Simulation summary

Within r²SCAN+rVV10, the etch step (*Ge)2(*GeH)GeH + H2O(g) → (*Ge)2(*GeH)Ge(OH) + H2(g) (H2O replacing H) on hydrogen-passivated Ge(100)-2×1 surface with one hydrogen atom on each dimer atom (lateral cell size: 1.28 nm²) is found to have a d(Ge–O) of the new bond in the product of 1.80 Å. the gas-phase reaction Ru(PF3)5 → Ru(PF3)4 + PF3 was studied in a collision-limit estimate on CCSD(T)//PBE0-D3(BJ) with Lindemann falloff (remark: not checked against measurements), where its log k upper limit (base 10, k in s⁻¹) at 300 °C and 100 Pa N2 equals 3.2. Adsorbed F* on the (0001) facet of hexagonal Ru in P63/mmc (unreconstructed vicinal (01-19) surface with alternating A and B steps, mean terrace width 10.5 Å, F at the close-packed B step (triangular microfacet), bound to 2 step-edge Ru, one F per 8.1 Å of step length) was studied in PBEsol, where its vertical distance above the unrelaxed step edge equals 1.32 Å, its lateral offset from the unrelaxed step edge toward the lower terrace equals 0.59 Å and its shortest F-Ru interatomic distance equals 2.07 Å. gaseous CHF2CH2 (name: 2,2-difluoroethyl radical) was studied in ωB97M-V without VV10//ωB97X-D3(BJ) (remark: not checked against measurements), where its average static electronic dipole polarizability equals 4.32 Å^3. F on O's site in amorphous In-Ga-Zn oxide (In:Ga:Zn = 5:1:6) (at an O site originally bonded to Zn at 1.97 Å, In at 2.05 Å, In at 2.12 Å, Zn at 2.33 Å) was studied in HSE06 (remark: a learned potential made the glass; not checked against measurements; one site in one model), where its ΔE_rxn of O vacancy filling (½F2 reference, charge 0 → +1, EF = EC, negative when favored) equals -4.15 eV and its ΔE_rxn of O vacancy filling (½F2 reference, charge +2 → +1, EF = EC, negative when favored) equals -3.90 eV. Within PBEsol (partly with r²SCAN force constants) + Boltzmann transport (3- and 4-phonon and isotope scattering), cubic BAs (at 300 K within the relaxation time approximation) is found to have a MFP below which phonons contribute 10% of the lattice thermal conductivity of 430 nm, a MFP below which phonons contribute 50% of the lattice thermal conductivity of 850 nm and a MFP below which phonons contribute 90% of the lattice thermal conductivity of 1600 nm. An O atom (bonded to 2 In and 1 Zn at 1.91 to 2.10 Å) in low-density amorphous InGaZnO4 (4.75 g/cm³) (defect-free, melt-quenched sample 7) was studied in HSE06 on r²SCAN geometries (remark: such values missed their lab check; a learned potential made the glass), where its electric quadrupole coupling constant C_Q of the O-17 nucleus equals 4.90 MHz. The reaction O-H* + Ru(dmpd)2 → O-Ru(dmpd)* + Hdmpd (Ru(dmpd)2 = bis(2,4-dimethylpentadienyl)ruthenium) on SiOCH model surface of methylated a-SiO2 (2.8 Si-CH3/nm², 1.4 OH/nm²) (1.45 nm² periodic slab model) was studied in r²SCAN+rVV10 (remark: not checked against measurements; one patch of a glass that a learned potential made; the slab may have a lower form), where its adsorbed-product state energy with respect to the isolated reactants equals -0.63 eV, its overall energy change of reaction from isolated reactants to isolated products equals 1.01 eV and its E_des of the gaseous product equals 1.65 eV.